aqueous equilibrium [Fe(H2O)6]³⁺ + C6H6NO6³⁻ ⇌ [Fe(C6H6NO6)(H2O)2] + 4 H2O, ligand, in any protonation state: nitrilotriacetate; r2SCAN-D4/SMD//B3LYP-D4 with no outer waters (remark: the same calculation in ωB97M-V/SMD missed its lab check; the method's mean absolute error on like measurements is 10.1 log units); log10 of the binding constant at 25 °C 52.6
aqueous-phase displacement of H2O from the [Pt(H2O)4]²⁺ ion by I⁻ to form [PtI(H2O)3]⁺; r2SCAN-D4/SMD//B3LYP-D4 with 12 explicit outer waters (remark: the same calculation in ωB97M-V/SMD missed its lab check; the method's mean absolute error on like measurements is 2.9 log units); log10 of the binding constant at 25 °C 7.7
the aqueous equilibrium [Pt(NO3)(H2O)3]⁺ + NO3⁻ ⇌ [Pt(NO3)2(H2O)2] + H2O, ligand, in any protonation state: nitrate; r2SCAN-D4/SMD//B3LYP-D4 with no outer waters (remark: the same calculation in ωB97M-V/SMD missed its lab check; the method's mean absolute error on like measurements is 10.1 log units); log10 of the binding constant at 25 °C 5.2
reaction [Ge(H2O)4]²⁺ + C6H4O2²⁻ ⇌ [Ge(C6H4O2)(H2O)] + 3 H2O in aqueous solution, ligand, in any protonation state: catecholate; ωB97M-V/SMD//B3LYP-D4 with no outer waters (remark: this method missed its lab check; the method's mean absolute error on like measurements is 9.3 log units); log10 of the binding constant at 25 °C 52.1; standard Gibbs energy of reaction at 25 °C -297.6 kJ/mol
complexation equilibrium [Co(H2O)6]²⁺ + C7H5N2⁻ ⇌ [Co(C7H6N2)(OH)(H2O)3]⁺ + 2 H2O in water, ligand, in any protonation state: benzimidazole; r2SCAN-D4/SMD//B3LYP-D4 with no outer waters (remark: the same calculation in ωB97M-V/SMD missed its lab check; the method's mean absolute error on like measurements is 10.1 log units); log10 of the binding constant at 25 °C 10.7
the aqueous equilibrium [Mn(H2O)6]²⁺ + Br⁻ ⇌ [MnBr(H2O)5]⁺ + H2O; ωB97M-V/C-PCM//B3LYP-D4 with no outer waters (remark: the same calculation in ωB97M-V/SMD missed its lab check); log10 of the binding constant at 25 °C 5.5
the aqueous equilibrium [VO(H2O)5]²⁺ + C2O4²⁻ ⇌ [VO(C2O4)(H2O)3] + 2 H2O, ligand, in any protonation state: oxalate; r2SCAN-D4/SMD//B3LYP-D4 with no outer waters (remark: the same calculation in ωB97M-V/SMD missed its lab check; the method's mean absolute error on like measurements is 10.1 log units); log10 of the binding constant at 25 °C 23.1
the aqueous equilibrium [Bi(C3H4N2)(H2O)7]³⁺ + C3H4N2 ⇌ [Bi(C3H4N2)2(H2O)6]³⁺ + H2O, ligand, in any protonation state: pyrazole; ωB97M-V/SMD//B3LYP-D4 with no outer waters (remark: this method missed its lab check; the method's mean absolute error on like measurements is 9.3 log units); log10 of the binding constant at 25 °C -1.1; standard Gibbs energy of reaction at 25 °C 6.3 kJ/mol
ligand substitution [Pb(C2H7NO)(H2O)4]²⁺ + C2H7NO ⇄ [Pb(C2H7NO)2(H2O)]²⁺ + 3 H2O in aqueous medium, ligand, in any protonation state: ethanolamine; r2SCAN-D4/SMD//B3LYP-D4 with no outer waters (remark: the same calculation in ωB97M-V/SMD missed its lab check; the method's mean absolute error on like measurements is 10.1 log units); log10 of the binding constant at 25 °C 4.8
aqueous-phase conversion of [Ce(H2O)8]³⁺ to [Ce(C3H6NO2)(H2O)6]²⁺ by uptake of C3H6NO2⁻ and loss of 2 H2O, ligand, in any protonation state: β-alaninate; ωB97M-V/SMD//B3LYP-D4 with no outer waters (remark: this method missed its lab check; the method's mean absolute error on like measurements is 9.3 log units); log10 of the binding constant at 25 °C 9.6; standard Gibbs energy of reaction at 25 °C -54.7 kJ/mol
the aqueous equilibrium [Y(SO4)(H2O)7]⁺ + SO4²⁻ ⇌ [Y(SO4)2(H2O)7]⁻, ligand, in any protonation state: sulfate; PBE0-D3(BJ)/SMD//B3LYP-D4 with no outer waters (remark: the same calculation in ωB97M-V/SMD missed its lab check; the method's mean absolute error on like measurements is 10.0 log units); log10 of the binding constant at 25 °C 5.6
reaction of [Ce(H2O)8]³⁺ with CH4N2O in water to yield [Ce(CH4N2O)(H2O)7]³⁺ and H2O, ligand, in any protonation state: urea; ωB97M-V/SMD//B3LYP-D4 with no outer waters (remark: this method missed its lab check; the method's mean absolute error on like measurements is 9.3 log units); log10 of the binding constant at 25 °C 0.8; standard Gibbs energy of reaction at 25 °C -4.6 kJ/mol